* MgSiO3 in non-crystalline form, reaction Si-O + HBr → Si-Br + H-O of one molecule with one Si-O bond, at one 1.64 Å bond picked for a low transition state, with the attacked Si bonded to 4 O, and the leaving O to 1 Si and 2 Mg at angles of 116° and 134° to the bond, at the transition state: r²SCAN+rVV10 (remark: a learned potential made the glass; other bonds change too; the highest of 2 saddles; a higher saddle may lie on the way) Bader charge on the attacked Si atom 3.23 e, q_Bader(leaving O) -1.63 e, Bader charge of the bromine from the molecule -0.18 e, Bader charge of the transferred hydrogen 0.15 e